First-principles data

formula & space group & system & functional & result \\
\hline
NbZr$_{2}$O$_{6}$ & P$\bar{3}$m1, no. 164 & +2.4% (0001) biaxial strain & WC & strain energy 10.30 meV/atom; average in-plane normal stress (+ tensile, − compressive) 6.241 GPa \\
Li$_{2}$Ge$_{5}$ & P4/mbm, no. 127 & - & r2SCAN & ρ 5.415 g/cm3; mean nearest-neighbor separation 2.716 Å; lattice parameter a 9.112 Å; length of lattice vector c 2.785 Å; mean bond length between the Ge site and its 10 nearest neighbours 2.782 Å \\